crystal, space group, system, functional, remark, result
RbAlF4, No. 127, valence-band holes, r2SCAN with spin–orbit coupling, "The holes are so heavy that they may hop rather than move in bands, which the calculation assumes", Seebeck coefficient α for a doping density of 1e+18/cm³ at 600 K 870 uV/K; Seebeck coefficient α for a doping density of 1e+19/cm³ at 600 K 671 uV/K; Seebeck coefficient α for a doping density of 1e+20/cm³ at 600 K 473 uV/K; Seebeck coefficient α for a doping density of 1e+21/cm³ at 600 K 276 uV/K
InGa2AlO6, No. 15, electrons in the conduction band, HSE06 with spin–orbit coupling, -, Seebeck coefficient α for a doping density of 1e+18/cm³ at 600 K -428 uV/K; Seebeck coefficient α for a doping density of 1e+19/cm³ at 600 K -236 uV/K; Seebeck coefficient α for a doping density of 1e+20/cm³ at 600 K -82 uV/K
SrAg2Se2, No. 164, electrons in the conduction band, HSE06 with spin–orbit coupling, -, Seebeck coefficient α for a doping density of 1e+18/cm³ at 600 K -346 uV/K; Seebeck coefficient α for a doping density of 1e+19/cm³ at 600 K -164 uV/K; Seebeck coefficient α for a doping density of 1e+20/cm³ at 600 K -51 uV/K
Ge2TeSe, No. 6, electrons in the conduction band, r2SCAN with spin–orbit coupling, "The undoped crystal's own electrons and holes change the coefficient by 10 μV/K or more up to 10¹⁸ per cm³ at 300 K, up to 10¹⁹ at 600 K and up to 10²⁰ at 900 K, and the second set's often at heavier doping and lower temperature too. Those values, of which some even have their sign reversed, hang on the gap, and on giving electrons and holes the same relaxation time. r2SCAN usually makes a gap too narrow. HSE06 gives these bands a gap of 0.11 eV", Seebeck coefficient α for a doping density of 1e+18/cm³ at 600 K 26 uV/K; Seebeck coefficient α for a doping density of 1e+19/cm³ at 600 K -94 uV/K; Seebeck coefficient α for a doping density of 1e+20/cm³ at 600 K -140 uV/K; Seebeck coefficient α for a doping density of 1e+21/cm³ at 600 K -71 uV/K